Crystal  Space group  Case  Functional  Remark  Result  experiment
RbLaCuO3  Imm2  at 4 GPa  DFT (PBEsol)  -  computed band gap 0.0 eV  -
rock-salt BrCs  No. 225  -4.5% biaxial strain in the (001) plane, other dimensions held  HSE06 hybrid DFT  -  computed min. direct gap 5.608 eV  unstrained BrCs (Pm-3m): band gap 7.18 eV
tetragonal GeHfO8Si2  No. 119  -3% biaxial strain in the (001) plane, other dimensions held  PBE0  -  computed min. direct gap 4.790 eV  -
TiO2  Fd-3m  -1.2% biaxial strain in the (001) plane  DFT (PBE)  doubtful  hole eff. mass (directional harmonic avg.) 1.305 m_0  unstrained TiO2 (anatase, I41/amd): hole mass 0.8 m_e (298 K)
WMo3Te8  P-6m2  -  rVV10  -  volume 27 Å³/atom  -
rhombohedral BiSb3Te6  No. 160  -2.4% uniaxial strain along [1-100]  PBE+D3(BJ)  -  average Poisson strain 0.808 %  -
MgZnGa4O8  F-43m  -  r2SCAN meta-GGA  -  D_calc 5.666 g cm⁻³; average nearest-neighbor distance 1.978 angstrom; unit-cell parameter a 8.350 angstrom; mean Ga-site bond distance (CN = 6) 1.998 angstrom  -
orthorhombic ordered MoS0.5Se1.5  No. 31  -  rev-vdW-DF2  -  volume 20 Å³/atom  -
tetragonal ordered Ga0.6Al0.4As  No. 119  -  DFT (PBE)  -  computed band gap 0.7 eV  Ga0.6Al0.4As (alloy, F-43m): band gap 1.92 eV (film, 296 K, band-edge photoluminescence peak energy, composition by AES)
hexagonal ordered W0.5Mo0.5Te2  No. 187  -  rev-vdW-DF2  -  volume 26 Å³/atom  -
trigonal ordered Sn0.5Ge0.5S2  No. 156  -  r2SCAN+D3(BJ)  doubtful  hole eff. mass (directional harmonic avg.) 0.813 m_0  -
NaInBr4  P3m1  -  PBE+D3(BJ)  -  lowest zone-center optical phonon frequency (negative if imaginary) 32.09 cm⁻¹  -